Relaxed structures from a DFT study of interstitial H near the interface of nitrided SiO2 on 4H-SiC(11-20)

They can include metastable forms and reference structures, such as a clean host or a free molecule. Learned potentials proposed many of the starting structures, and made any amorphous part.

A periodic cell (C68H5N12O60Si107, net moment 1 μB), relaxed in r2SCAN:
252
Lattice="10.6618 0 0 0 10.0772 0 0.2082 1.0451 27.3764" pbc="T T T"
Si 2.628 0.17 0.609
C 2.717 2.129 0.565
Si 0.941 2.879 0.645
Si 8.005 0.397 0.738
Si 9.943 5.384 0.687
Si 6.186 7.815 0.719
C 6.294 9.687 0.703
Si 6.261 2.851 0.789
N 0.869 4.644 0.849
Si 4.581 5.284 0.783
Si 0.924 7.84 0.777
N 0.997 9.604 0.848
N 7.849 2.148 0.908
N 6.206 4.605 0.895
N 4.612 7.038 0.903
N 9.998 7.135 0.894
C 0.035 2.127 2.135
C 8.926 4.666 2.121
C 7.198 7.17 2.149
C 3.612 9.659 2.128
Si 0.069 0.238 2.178
Si 5.369 0.262 2.207
C 5.342 2.146 2.247
Si 3.577 2.745 2.212
Si 8.906 2.776 2.183
C 3.576 4.64 2.22
Si 1.813 5.272 2.207
Si 7.157 5.283 2.201
C 1.867 7.152 2.217
Si 3.637 7.753 2.215
Si 8.972 7.798 2.184
C 8.956 9.698 2.157
Si 2.714 0.215 3.716
Si 8.066 0.247 3.74
C 2.688 2.117 3.732
Si 0.911 2.753 3.729
C 0.93 4.645 3.749
Si 9.818 5.281 3.729
C 9.826 7.183 3.748
Si 6.294 7.799 3.735
C 0.933 9.687 3.741
C 6.281 9.691 3.73
C 8.058 2.15 3.753
Si 6.267 2.767 3.769
C 6.28 4.66 3.76
Si 4.489 5.275 3.765
C 4.514 7.174 3.765
Si 0.955 7.795 3.757
Si 0.055 0.242 5.286
Si 5.388 0.242 5.278
C 0.046 2.135 5.281
C 5.377 2.135 5.292
Si 3.597 2.753 5.284
Si 8.935 2.763 5.293
C 3.601 4.642 5.291
C 8.936 4.651 5.274
Si 1.825 5.276 5.286
Si 7.163 5.285 5.293
C 1.839 7.171 5.286
C 7.173 7.177 5.272
Si 3.616 7.799 5.291
Si 8.945 7.804 5.288
C 3.611 9.686 5.264
C 8.943 9.69 5.277
C 2.712 2.134 6.826
C 8.045 2.138 6.834
Si 0.939 2.759 6.821
Si 6.266 2.764 6.827
C 0.943 4.646 6.825
C 6.274 4.651 6.828
Si 4.497 5.277 6.826
Si 9.83 5.284 6.815
C 4.506 7.174 6.827
C 9.84 7.175 6.818
Si 0.953 7.799 6.82
Si 6.284 7.803 6.812
C 0.947 9.688 6.828
C 6.277 9.69 6.813
Si 2.724 10.317 6.816
Si 8.055 10.316 6.819
C 7.175 7.177 8.344
Si 8.948 7.803 8.347
Si 5.385 10.325 8.344
C 5.38 2.14 8.362
C 10.714 2.136 8.364
Si 3.606 2.763 8.365
Si 8.939 2.762 8.37
C 8.942 4.65 8.357
C 3.609 4.65 8.365
Si 1.836 5.283 8.358
Si 7.17 5.287 8.354
C 1.843 7.175 8.351
Si 3.615 7.806 8.362
C 3.612 9.692 8.357
C 8.947 9.689 8.357
Si 10.719 10.323 8.371
C 2.713 2.137 9.919
C 8.043 2.137 9.914
Si 0.933 2.758 9.902
Si 6.27 2.766 9.889
C 0.945 4.646 9.899
C 6.28 4.654 9.898
Si 4.504 5.287 9.891
Si 9.831 5.275 9.891
C 4.521 7.18 9.9
C 9.849 7.172 9.884
Si 0.966 7.801 9.886
Si 6.296 7.805 9.875
C 0.952 9.688 9.922
C 6.285 9.692 9.879
Si 2.728 10.313 9.902
Si 8.064 10.32 9.894
C 10.71 2.132 11.448
C 5.386 2.153 11.428
C 8.932 4.644 11.444
C 3.627 4.661 11.438
Si 1.844 5.274 11.417
Si 7.163 5.293 11.425
C 1.859 7.178 11.417
C 7.189 7.186 11.409
Si 3.634 7.808 11.427
Si 8.975 7.807 11.414
C 8.95 9.695 11.439
Si 5.404 10.331 11.399
Si 3.601 2.77 11.453
Si 8.928 2.752 11.451
C 3.62 9.701 11.454
Si 10.723 10.313 11.462
Si 9.855 5.288 12.943
C 6.303 9.699 12.945
C 2.673 2.146 13.049
C 8.025 2.128 13.042
Si 0.897 2.724 13.007
Si 6.258 2.775 12.971
C 0.942 4.629 12.978
C 6.275 4.665 13.021
Si 4.491 5.291 12.984
C 4.571 7.175 13.009
C 9.904 7.174 12.956
Si 1.009 7.795 12.964
Si 6.337 7.809 12.955
Si 2.716 10.338 12.994
Si 8.081 10.298 12.995
C 0.963 9.682 13.08
N 10.585 2.011 14.336
N 5.24 2.152 14.272
N 3.508 4.64 14.329
N 2.03 7.112 14.253
N 7.332 7.154 14.277
Si 5.349 10.464 14.338
Si 1.888 5.374 14.402
Si 7.27 5.399 14.423
Si 3.605 7.822 14.446
Si 8.951 7.827 14.418
N 9.018 9.588 14.354
Si 8.998 2.764 14.525
Si 3.658 2.886 14.452
C 9.007 4.67 14.541
C 3.662 9.683 14.485
Si 10.607 10.334 14.545
H 3.142 10.044 15.383
O 6.336 10.113 15.574
O 0.928 5.164 15.738
H 8.418 2.284 15.804
O 6.497 5.016 15.83
O 9.636 7.113 15.754
Si 9.985 5.503 15.897
O 4.234 7.318 15.913
O 3.189 2.559 16.013
O 0.448 9.896 16.08
Si 6.422 10.058 17.136
O 4.175 4.744 17.19
Si 5.762 4.994 17.209
Si 3.352 3.342 17.42
O 9.528 5.052 17.401
Si 4.564 7.7 17.41
O 7.771 9.323 17.57
O 5.175 9.152 17.671
Si 0.528 9.962 17.698
O 6.465 1.446 17.761
O 5.862 6.607 17.829
O 0.403 1.426 18.145
O 1.925 3.578 18.104
O 6.44 4.026 18.285
O 1.953 9.417 18.259
H 6.609 6.951 18.381
O 4.263 2.534 18.509
O 3.44 7.354 18.492
O 10.078 9.118 18.561
Si 5.865 2.565 18.73
Si 0.969 2.643 19.023
Si 9.885 4.996 18.97
Si 8.524 9.221 18.988
O 0.416 6.05 19.302
O 10.344 3.523 19.443
Si 2.718 8.527 19.372
O 7.825 7.868 19.628
O 8.613 5.427 19.903
O 8.245 10.46 19.993
O 3.919 9.328 20.084
O 6.349 2.296 20.223
O 1.841 2.137 20.279
O 1.753 7.914 20.508
Si 0.617 6.796 20.73
Si 8.402 6.807 20.743
Si 7.212 1.156 20.994
O 9.84 7.436 21.162
Si 4.537 9.771 21.514
O 6.125 10.125 21.477
Si 2.343 1.834 21.774
O 3.742 1.04 21.88
O 0.98 5.726 21.884
O 7.417 6.608 21.988
O 8.07 1.935 22.12
O 1.162 0.97 22.474
O 4.281 8.553 22.536
O 2.633 3.176 22.63
O 9.68 4.097 22.64
O 7.003 4.206 22.909
Si 8.325 3.261 23.042
Si 10.823 5.153 23.169
Si 6.822 5.779 23.286
O 5.287 6.288 23.542
Si 4.922 7.863 23.855
O 10.146 6.37 23.95
O 6.377 8.514 24.046
Si 1.008 10.844 24.079
Si 2.308 3.402 24.208
O 1.206 4.569 24.237
O 10.117 10.716 24.427
O 1.912 9.597 24.518
O 8.57 2.781 24.568
O 7.682 5.975 24.645
O 1.619 2.074 24.813
O 8.863 8.257 25.033
O 7.542 10.52 24.983
O 3.598 3.744 25.092
Si 9.082 6.661 25.119
O 3.989 8.212 25.134
Si 8.877 1.322 25.198
Si 7.409 8.934 25.197
Si 2.839 9.174 25.781
Si 4.039 3.991 26.633
O 9.532 6.122 26.57
O 6.883 8.401 26.615
O 3.385 10.493 26.61
O 9.15 1.3 26.776
O 5.593 3.473 26.828
H 0.41 3.613 26.782
O 4.109 5.622 26.84
O 1.866 8.368 26.786
H 5.961 11.084 27.192

A periodic cell (C68H5N12O60Si107, charge -1), relaxed in r2SCAN:
252
Lattice="10.6618 0 0 0 10.0772 0 0.2082 1.0451 27.3764" pbc="T T T"
Si 2.628 0.172 0.6
C 2.714 2.134 0.564
Si 0.939 2.884 0.637
Si 8.008 0.406 0.726
Si 9.944 5.389 0.678
Si 6.191 7.82 0.714
C 6.294 9.694 0.704
Si 6.256 2.857 0.784
Si 4.578 5.291 0.78
Si 0.929 7.844 0.771
N 7.841 2.156 0.911
N 0.869 4.646 0.857
N 6.201 4.61 0.9
N 4.616 7.042 0.911
N 10.003 7.14 0.901
N 0.997 9.608 0.852
C 0.03 2.131 2.133
C 8.924 4.672 2.122
C 3.608 9.663 2.132
Si 0.065 0.242 2.172
Si 5.365 0.267 2.202
C 5.336 2.151 2.247
Si 3.571 2.748 2.204
Si 8.9 2.782 2.177
C 3.572 4.646 2.223
Si 1.809 5.276 2.207
Si 7.154 5.288 2.2
C 1.864 7.158 2.223
C 7.195 7.176 2.157
Si 3.636 7.757 2.212
Si 8.971 7.802 2.182
C 8.952 9.704 2.158
Si 2.708 0.222 3.715
Si 8.058 0.252 3.737
C 2.681 2.122 3.728
Si 0.906 2.755 3.725
Si 9.809 5.287 3.728
Si 6.287 7.802 3.737
C 0.926 9.691 3.742
C 6.274 9.695 3.731
C 8.052 2.155 3.751
Si 6.258 2.771 3.766
C 0.922 4.648 3.75
C 6.273 4.665 3.761
Si 4.482 5.278 3.766
C 4.505 7.179 3.769
C 9.819 7.188 3.751
Si 0.946 7.797 3.758
Si 0.047 0.243 5.286
Si 5.381 0.243 5.277
C 5.368 2.138 5.289
C 10.698 2.137 5.276
Si 3.586 2.754 5.279
Si 8.925 2.765 5.293
C 3.591 4.644 5.292
C 8.926 4.655 5.274
Si 1.813 5.276 5.29
Si 7.15 5.287 5.295
C 1.828 7.174 5.289
C 7.162 7.181 5.278
Si 3.607 7.8 5.296
Si 8.937 7.804 5.289
C 3.601 9.69 5.267
C 8.932 9.693 5.279
C 2.701 2.136 6.821
C 8.033 2.141 6.828
Si 0.925 2.76 6.822
Si 6.255 2.765 6.828
C 0.927 4.649 6.825
C 6.259 4.654 6.829
Si 4.481 5.28 6.833
Si 9.815 5.284 6.822
C 4.489 7.177 6.831
C 9.821 7.178 6.822
Si 0.936 7.8 6.826
Si 6.266 7.803 6.819
C 0.932 9.689 6.828
C 6.263 9.691 6.815
Si 2.708 10.32 6.821
Si 8.041 10.323 6.824
C 7.155 7.179 8.347
C 5.364 2.141 8.354
C 10.698 2.136 8.358
Si 3.588 2.762 8.371
Si 8.921 2.761 8.373
C 3.591 4.651 8.364
C 8.923 4.65 8.359
Si 1.814 5.281 8.366
Si 7.148 5.285 8.368
C 1.824 7.176 8.353
Si 3.599 7.801 8.373
Si 8.931 7.8 8.361
C 3.595 9.692 8.362
C 8.929 9.69 8.36
Si 5.373 10.324 8.357
Si 10.706 10.32 8.377
C 2.695 2.137 9.912
C 8.026 2.139 9.909
Si 0.915 2.756 9.909
Si 6.249 2.766 9.895
C 0.921 4.645 9.898
C 6.257 4.655 9.901
Si 4.481 5.284 9.906
Si 9.806 5.277 9.907
C 4.493 7.181 9.907
C 9.823 7.173 9.889
Si 0.94 7.797 9.894
Si 6.27 7.804 9.889
C 0.932 9.687 9.922
C 6.262 9.692 9.883
Si 2.709 10.318 9.918
Si 8.04 10.321 9.906
C 10.684 2.131 11.439
C 5.366 2.15 11.418
C 8.904 4.643 11.447
C 3.602 4.659 11.437
Si 1.815 5.269 11.437
Si 7.131 5.292 11.45
C 1.835 7.176 11.406
C 7.157 7.188 11.411
Si 8.945 7.801 11.431
C 8.924 9.694 11.443
Si 5.384 10.325 11.425
Si 8.9 2.748 11.469
Si 3.575 2.766 11.463
Si 3.616 7.8 11.465
C 3.597 9.698 11.46
Si 10.702 10.311 11.483
C 2.644 2.144 13.033
C 8 2.128 13.041
Si 0.871 2.722 13.014
Si 6.23 2.78 12.982
C 0.91 4.625 12.977
C 6.247 4.666 13.024
Si 4.462 5.296 13.011
Si 9.824 5.285 12.966
C 4.531 7.175 13.028
C 9.874 7.172 12.95
Si 0.977 7.789 12.966
Si 6.297 7.799 12.983
C 6.275 9.694 12.962
Si 2.695 10.335 13.021
Si 8.05 10.299 13.021
C 0.937 9.678 13.075
N 5.19 2.159 14.233
N 1.981 7.104 14.214
N 7.329 7.126 14.236
N 10.555 2.002 14.32
N 3.465 4.626 14.307
N 8.998 9.575 14.344
Si 1.862 5.379 14.419
Si 8.922 7.814 14.438
Si 5.336 10.473 14.393
Si 8.972 2.766 14.545
Si 3.617 2.879 14.469
C 8.978 4.666 14.547
Si 7.217 5.385 14.491
Si 3.559 7.811 14.529
C 3.642 9.687 14.496
Si 10.585 10.326 14.57
H 3.137 10.041 15.405
O 6.373 10.273 15.589
O 0.897 5.147 15.729
O 9.626 7.101 15.746
H 8.395 2.267 15.808
O 6.447 4.983 15.843
Si 9.959 5.49 15.923
O 3.115 2.5 15.982
O 3.985 7.274 15.969
O 0.429 9.887 16.075
H 6.099 8.029 16.347
O 4.182 4.621 17.116
Si 6.389 10.014 17.169
Si 5.741 5.06 17.301
Si 4.927 7.737 17.291
Si 3.372 3.272 17.412
O 9.525 5.024 17.41
O 7.783 9.327 17.591
Si 0.552 9.939 17.716
O 6.579 1.429 17.779
O 5.038 9.369 17.766
O 5.846 6.495 17.954
O 0.41 1.414 18.125
O 1.943 3.534 18.099
O 1.973 9.402 18.23
O 6.44 3.971 18.265
O 3.653 7.424 18.412
O 4.275 2.419 18.461
O 10.091 9.124 18.571
Si 5.885 2.524 18.692
Si 0.973 2.623 19.013
Si 9.884 4.98 18.987
Si 8.534 9.268 19.003
O 0.456 5.991 19.284
Si 2.857 8.489 19.259
O 10.343 3.497 19.442
O 7.915 8.001 19.797
O 8.648 5.457 19.931
O 8.286 10.553 19.978
O 3.873 9.415 20.121
O 6.304 2.297 20.231
O 1.84 2.12 20.283
O 1.873 7.837 20.408
Si 0.721 6.767 20.684
Si 8.48 6.852 20.759
Si 7.212 1.183 20.966
O 9.961 7.388 21.191
Si 4.555 9.803 21.503
O 6.151 10.14 21.498
Si 2.367 1.825 21.762
O 1.065 5.703 21.881
O 3.774 1.069 21.954
O 7.529 6.631 22.049
O 8.066 1.954 22.126
O 1.181 0.968 22.482
O 2.615 3.184 22.623
O 9.702 4.112 22.643
O 4.303 8.591 22.555
O 7.023 4.221 22.94
Si 8.343 3.273 23.024
Si 0.198 5.166 23.138
Si 6.868 5.801 23.281
O 5.33 6.31 23.549
Si 4.951 7.883 23.839
O 10.186 6.377 23.952
O 6.402 8.534 24.071
Si 1.031 10.845 24.074
Si 2.303 3.403 24.19
O 1.201 4.565 24.254
O 1.92 9.591 24.535
O 10.145 10.71 24.456
O 8.6 2.789 24.564
O 7.701 5.984 24.675
O 1.644 2.068 24.828
O 7.569 10.525 25.032
O 3.594 3.75 25.088
Si 9.111 6.66 25.102
O 4.021 8.214 25.147
O 8.898 8.261 25.061
Si 8.904 1.339 25.194
Si 7.442 8.935 25.205
Si 2.862 9.167 25.773
Si 4.034 3.997 26.616
O 9.551 6.124 26.571
O 6.916 8.4 26.634
O 3.397 10.488 26.624
O 9.172 1.331 26.786
O 5.586 3.478 26.832
H 0.403 3.621 26.78
O 4.103 5.624 26.849
O 1.893 8.368 26.801
H 5.964 11.083 27.188

A periodic cell (C68H5N12O60Si107, charge -1), relaxed in r2SCAN:
252
Lattice="10.6618 0 0 0 10.0772 0 0.2082 1.0451 27.3764" pbc="T T T"
Si 2.628 0.165 0.588
C 2.717 2.128 0.552
Si 0.942 2.878 0.627
Si 8.011 0.398 0.719
Si 9.942 5.383 0.681
Si 6.192 7.814 0.706
C 6.296 9.688 0.695
Si 6.261 2.851 0.776
N 0.869 4.641 0.847
Si 4.581 5.283 0.769
Si 0.928 7.839 0.762
N 0.998 9.603 0.844
N 7.847 2.149 0.902
N 6.205 4.604 0.891
N 4.617 7.035 0.901
N 10.003 7.134 0.895
C 0.034 2.126 2.125
C 8.926 4.666 2.122
C 7.197 7.17 2.148
C 3.611 9.658 2.121
Si 0.068 0.237 2.164
Si 5.368 0.262 2.194
C 5.34 2.145 2.238
Si 3.574 2.743 2.194
Si 8.904 2.776 2.171
C 3.575 4.64 2.211
Si 1.812 5.271 2.197
Si 7.157 5.283 2.192
C 1.867 7.153 2.212
Si 3.638 7.751 2.202
Si 8.972 7.798 2.176
C 8.955 9.7 2.151
Si 2.711 0.218 3.706
Si 8.061 0.248 3.73
C 2.686 2.118 3.719
C 8.055 2.151 3.744
Si 0.91 2.751 3.717
C 0.927 4.645 3.741
Si 9.813 5.282 3.724
C 9.822 7.184 3.744
Si 0.949 7.793 3.749
Si 6.29 7.798 3.729
C 0.93 9.687 3.733
C 6.278 9.691 3.722
Si 6.262 2.767 3.757
C 6.276 4.661 3.751
Si 4.486 5.274 3.756
C 4.508 7.175 3.759
Si 0.052 0.24 5.279
Si 5.386 0.239 5.269
C 0.041 2.134 5.268
C 5.372 2.135 5.28
Si 3.59 2.751 5.271
Si 8.929 2.762 5.286
C 3.595 4.641 5.282
C 8.93 4.652 5.268
Si 1.817 5.273 5.28
Si 7.155 5.284 5.284
C 1.833 7.171 5.28
C 7.166 7.178 5.269
Si 3.612 7.797 5.287
Si 8.941 7.801 5.283
C 3.605 9.686 5.258
C 8.936 9.69 5.272
C 2.707 2.134 6.814
C 8.039 2.139 6.821
Si 0.931 2.758 6.814
Si 6.26 2.762 6.819
C 0.932 4.647 6.815
C 6.265 4.651 6.814
Si 4.487 5.278 6.821
Si 9.821 5.281 6.815
C 4.495 7.175 6.821
C 9.827 7.176 6.815
Si 0.942 7.798 6.818
Si 6.271 7.801 6.811
C 0.938 9.687 6.82
C 6.268 9.689 6.806
Si 2.714 10.318 6.813
Si 8.046 10.321 6.817
C 5.371 2.139 8.346
C 1.83 7.175 8.344
C 7.162 7.177 8.339
Si 5.379 10.322 8.349
C 10.705 2.135 8.351
Si 3.595 2.761 8.365
Si 8.927 2.76 8.366
C 3.596 4.65 8.351
C 8.93 4.649 8.351
Si 1.82 5.279 8.355
Si 7.154 5.283 8.352
Si 3.606 7.801 8.363
Si 8.938 7.799 8.355
C 3.601 9.691 8.353
C 8.935 9.689 8.353
Si 10.712 10.319 8.37
C 2.703 2.138 9.909
C 8.035 2.138 9.903
Si 0.924 2.756 9.902
Si 6.256 2.766 9.886
C 0.929 4.645 9.883
C 6.263 4.654 9.876
Si 4.488 5.282 9.892
Si 9.815 5.276 9.899
C 4.5 7.181 9.896
C 9.83 7.173 9.883
Si 0.946 7.797 9.886
Si 6.277 7.803 9.884
C 0.938 9.687 9.915
C 6.269 9.691 9.875
Si 2.715 10.319 9.911
Si 8.048 10.321 9.901
C 5.372 2.148 11.409
C 10.698 2.132 11.434
C 8.915 4.643 11.438
C 3.607 4.662 11.421
Si 1.82 5.27 11.422
Si 7.142 5.287 11.421
C 1.838 7.179 11.401
C 7.168 7.185 11.405
Si 3.622 7.802 11.449
Si 8.953 7.8 11.427
C 8.933 9.693 11.438
Si 5.391 10.326 11.417
Si 8.912 2.749 11.463
Si 3.583 2.77 11.465
C 3.602 9.7 11.452
Si 10.71 10.313 11.476
C 8.012 2.128 13.033
Si 0.885 2.729 13.012
Si 6.242 2.777 12.969
C 0.912 4.63 12.958
C 6.263 4.661 12.961
Si 4.482 5.295 12.989
Si 9.821 5.284 12.97
C 4.546 7.178 13.005
C 9.873 7.172 12.954
Si 0.979 7.794 12.962
Si 6.312 7.798 12.979
C 6.287 9.695 12.953
Si 2.698 10.347 13.012
Si 8.063 10.299 13.017
C 2.663 2.155 13.053
C 0.94 9.684 13.07
N 5.218 2.142 14.233
N 1.997 7.114 14.207
N 10.559 2.012 14.313
N 3.476 4.643 14.278
N 7.313 7.136 14.27
N 9.005 9.577 14.35
Si 1.878 5.378 14.386
Si 8.923 7.807 14.449
Si 5.339 10.462 14.38
Si 8.974 2.77 14.542
Si 3.656 2.906 14.503
Si 7.18 5.365 14.472
Si 3.572 7.817 14.479
C 3.642 9.686 14.478
C 8.969 4.669 14.565
Si 10.59 10.339 14.564
H 3.14 10.041 15.39
O 6.153 4.881 15.603
O 6.323 10.125 15.602
O 0.919 5.154 15.686
O 9.649 7.103 15.749
H 8.394 2.249 15.798
Si 9.984 5.489 15.933
O 4.101 7.274 15.898
O 3.196 2.611 16.037
O 0.448 9.935 16.08
O 4.357 4.739 17.238
H 7.566 5.641 17.202
Si 6.279 9.955 17.189
Si 6.138 5.174 17.26
O 9.744 4.984 17.442
Si 4.505 7.546 17.441
Si 3.461 3.457 17.451
O 4.954 9.118 17.547
O 7.641 9.227 17.616
Si 0.507 10.063 17.717
O 6.362 1.316 17.862
O 5.724 6.652 17.907
O 0.398 1.551 18.079
O 1.985 3.666 18.108
O 6.506 3.904 18.261
O 1.903 9.544 18.343
O 3.237 7.361 18.436
O 4.217 2.502 18.544
O 10.018 9.235 18.514
Si 5.822 2.55 18.734
Si 1.034 2.717 18.995
Si 9.958 5.034 19.028
Si 8.469 9.276 18.99
O 0.463 6.122 19.357
Si 2.692 8.558 19.357
O 10.446 3.584 19.548
O 7.918 8.017 19.835
O 8.678 5.486 19.931
O 8.226 10.584 19.93
O 3.956 9.291 20.062
O 1.871 2.105 20.244
O 6.255 2.306 20.274
O 1.759 8.001 20.572
Si 0.671 6.838 20.791
Si 8.455 6.851 20.788
Si 7.183 1.19 20.966
O 9.9 7.403 21.308
Si 4.567 9.744 21.478
O 6.151 10.113 21.493
Si 2.367 1.807 21.727
O 3.741 0.988 21.886
O 1.065 5.736 21.927
O 7.466 6.598 22.04
O 8.065 1.936 22.122
O 1.168 0.974 22.458
O 4.304 8.539 22.532
O 2.659 3.146 22.608
O 9.694 4.11 22.644
O 7.011 4.19 22.949
Si 8.341 3.256 23.022
Si 0.195 5.147 23.161
Si 6.844 5.768 23.29
O 5.309 6.276 23.572
Si 4.941 7.854 23.838
O 10.194 6.341 24
Si 1.032 10.83 24.049
O 6.39 8.513 24.061
Si 2.328 3.37 24.172
O 1.215 4.52 24.241
O 10.151 10.694 24.446
O 1.922 9.572 24.504
O 8.608 2.772 24.559
O 7.689 5.962 24.674
O 1.665 2.039 24.81
O 8.887 8.241 25.05
O 7.57 10.509 25.009
O 3.611 3.73 25.076
Si 9.094 6.639 25.116
O 4.011 8.203 25.137
Si 8.906 1.318 25.183
Si 7.434 8.92 25.191
Si 2.852 9.16 25.756
Si 4.041 3.987 26.606
O 9.52 6.111 26.589
O 6.909 8.394 26.622
O 3.39 10.479 26.608
O 9.168 1.311 26.776
O 5.593 3.47 26.824
H 0.405 3.613 26.77
O 4.108 5.615 26.837
O 1.88 8.365 26.784
H 5.966 11.077 27.18
